First-principles data

[PBE0-D3(BJ)//ωB97X-D3(BJ)] gaseous Al(allyl)Me2, name: (allyl)dimethylaluminium (remark: not checked against measurements): ionisation energy (vertical) = 8.47 eV, adiabatic IP = 7.67 eV
[PBE0-D3(BJ)//ωB97X-D3(BJ)] gaseous ZnEt(OH), name: ethyl(hydroxo)zinc (remark: not checked against measurements): ionisation energy (vertical) = 9.77 eV, adiabatic IP = 9.19 eV